Computed values

formula  symmetry  method  remark  net spin moment [μB/atom]
orthorhombic Cu₃NaO₂  Ibam  r2SCANh  -  0.0
rhombohedral Mn₃Ti₂Ge  R-3m  r2SCAN meta-GGA  -  0.2
Lu12CoTa3O28  C2  PBE0  the magnetic order is undecided  0.0
orthorhombic Ga₃PSe₃  Pmn2₁  r2SCAN meta-GGA  -  0.0
rhombohedral Mo₃N₂  R-3m  r2SCAN meta-GGA  -  0.0
orthorhombic MoYN₂  Pnma  r2SCAN meta-GGA  -  0.0
monoclinic Ni₃Co₈  C2/m  r2SCAN meta-GGA  -  1.5
triclinic Bi₄Cd₃As₂  P-1  r2SCAN+rVV10  -  0.0
Sr4Sb2Te  I-42d  HSE06 hybrid DFT  -  0.0
tetragonal Zn₉Pd₂La  I4₁/amd  r2SCAN meta-GGA  -  0.0
orthorhombic Ta₂CuS₄  Pnma  r2SCAN+D4  -  0.0
orthorhombic InTlHo  Cmmm  r2SCAN meta-GGA  4f moments left out  0.0
trigonal ZrGe₂O₆  P-31m  r2SCAN+rVV10  -  0.0
tetragonal NiU₂Sb₄  P-4m2  r2SCAN meta-GGA  -  0.0
tetragonal BiPbTl₂  P4/mmm  r2SCAN meta-GGA  -  0.0
monoclinic Sc₂O₅Se  P2₁/c  r2SCAN meta-GGA  -  0.0